{"compound": "GaAs:Be (N_Be = 10^16.91 cm⁻³, T_growth = 670 °C, anion share = 0.1)", "method": "VASP (PBEsol with hybrid band edges)", "remark": "in holes, at the solubility limit", "log₁₀ of the upper limit on doping in cm⁻³": 19.07}